| Compound | Space group | System | Theory | Remark | Result |
|---|---|---|---|---|---|
| zincblende gallium(III) arsenide | F$\bar{4}$3m | Ti$_{i}$, charge +1, spin 3/2, about Td symmetry, nucleus: Ti with 4 Ga at 2.63 Å and 6 As at 2.85 Å, part of the defect and with the most spin | r2SCAN on HSE06 geometries | transition-metal guests' couplings missed their lab check; much of the isotropic part may be the PAW potential's error; the orbital term is left out, and may be large; in a test radical the isotropic part was over 25% off the all-electron value | isotropic ⁴⁷Ti hyperfine coupling a 1.87 MHz |
| 4H-carborundum | - | Ti$_{Si}$–O$_{C}$ pair, 4H polytype, charge -1, spin 1/2, on the hexagonal site of C and the quasi-cubic site of Si, about Cs symmetry, nucleus: Ti with 1 O at 2.04 Å, 3 C at 2.07 to 2.30 Å and 1 Si at 2.61 Å, part of the defect and with the most spin | PBEsol on HSE06 geometries | transition-metal guests' couplings missed their lab check; much of the isotropic part may be the PAW potential's error; the orbital term is left out, and may be large | isotropic ⁴⁷Ti hyperfine coupling a 14.6 MHz |
| monoclinic zirconium oxide | P2$_{1}$/c | Ti$_{Zr}$–Si$_{Zr}$ pair, charge -1, spin 1/2, about C1 symmetry, nucleus: Ti with 7 O at 2.01 to 2.37 Å and 1 Si at 2.84 Å, part of the defect and with the most spin | hybrid DFT (HSE06) | transition-metal guests' couplings missed their lab check; much of the isotropic part may be the PAW potential's error; the orbital term is left out, and may be large | isotropic ⁴⁷Ti hyperfine coupling a 45.2 MHz |
| HfO2 | Pca21 | Ti on Hf's site next to a vacancy of O, charge -1, spin 1/2, on the O site with 4 Hf at a mean 2.18 Å, about C1 symmetry, nucleus: Ti with 6 O at 1.99 to 2.56 Å, part of the defect and with the most spin | DD-PBE0 on HSE06 geometries | transition-metal guests' couplings missed their lab check; much of the isotropic part may be the PAW potential's error; the electron may be partly the host's own; the orbital term is left out, and may be large | isotropic ⁴⁷Ti hyperfine coupling a 36.8 MHz |
| tetragonal strontium titanium oxide | I4/mcm | F$_{O}$–Al$_{Ti}$ pair, charge +1, spin 1/2, on the O site with 4 Sr and 2 Ti at a mean 2.49 Å, about C1 symmetry, nucleus: Ti with 6 O at 1.85 to 2.18 Å, 2.18 Å from the atom with the most spin | DD-PBE0 on HSE06 geometries | some of the distortion may be the host's own | isotropic ⁴⁷Ti hyperfine coupling a 0.94 MHz; axial ⁴⁷Ti hyperfine coupling b (A∥ = a + 2b) -0.26 MHz; quadrupole coupling eQVzz/h of ⁴⁷Ti 21.0 MHz; net spin on the atom (in its Voronoi cell) -0.009 electrons |
| rutile titania | - | V$_{O}$–Mg$_{Ti}$ pair, charge -1, spin 1/2, about C1 symmetry, nucleus: Ti with 6 O at 1.88 to 2.02 Å, 2.93 Å from the atom with the most spin | r2SCAN on HSE06 geometries | hardly checked against measurements for such a metal; much of the isotropic part may be the PAW potential's error; the orbital term is left out, and may be large; in a test radical the isotropic part was over 25% off the all-electron value | isotropic ⁴⁷Ti hyperfine coupling a 0.02 MHz |
| hafnium zirconate | Pc | H$_{i}$–Ti$_{Hf}$ pair, polar orthorhombic phase, Hf and Zr in alternate (001) planes, charge -2, spin 1/2, about C1 symmetry, nucleus: Ti with 7 O at 2.05 to 2.51 Å, part of the defect and with the most spin | DD-PBE0 on HSE06 geometries | transition-metal guests' couplings missed their lab check; much of the isotropic part may be the PAW potential's error; the orbital term is left out, and may be large | isotropic ⁴⁷Ti hyperfine coupling a 44.9 MHz |
| c-boron nitride | - | Ti$_{B}$, charge 0, spin 1/2, about D2d symmetry, nucleus: Ti with 4 N at 1.85 Å, part of the defect and with the most spin | DD-PBE0 on HSE06 geometries | transition-metal guests' couplings missed their lab check; much of the isotropic part may be the PAW potential's error; the orbital term is left out, and may be large | isotropic ⁴⁷Ti hyperfine coupling a 32.5 MHz |
| beta-trisilicon tetranitride | - | Ti$_{Si}$–Mg$_{Si}$ pair, charge -1, spin 1/2, about C1 symmetry, nucleus: Ti with 4 N at 1.77 to 1.91 Å, part of the defect, 4.59 Å from the atom with the most spin | DD-PBE0 on HSE06 geometries | transition-metal guests' couplings missed their lab check | isotropic ⁴⁷Ti hyperfine coupling a 0.10 MHz; axial ⁴⁷Ti hyperfine coupling b (A∥ = a + 2b) -0.03 MHz |